First-principles data

compound, case, method, remark, d_NN(Ir–O) at q = +5 [Å], Ir dopant offset from the lattice site at q = +5 [Å], d_NN(Ir–O) at q = +4 [Å], Ir dopant offset from the lattice site at q = +4 [Å], d_NN(Ir–O) at q = +3 [Å], Ir dopant offset from the lattice site at q = +3 [Å]
tetragonal barium titanium oxide, Ir replacing Ba, DD-RSH-CAM, the perfect host is probably unstable at 0 K; this charge state isn't settled, 1.74, 1.03, 1.70, 0.98, 1.90, 0.97